DFT results

rev-vdW-DF2 predicts that the reaction MoBr4* → MoBr3* + Br* on Mo(110) precovered with 5.3 Br per nm² (1.12 nm² cell) (remark: this method missed its lab check on clean surfaces' barriers; the barrier may be too high, as the path starts above the reactants' lowest state; no saddle, and the path may rise further) has a highest energy on the proposed pathway, relative to the vapor-phase reactant of -3.10 eV.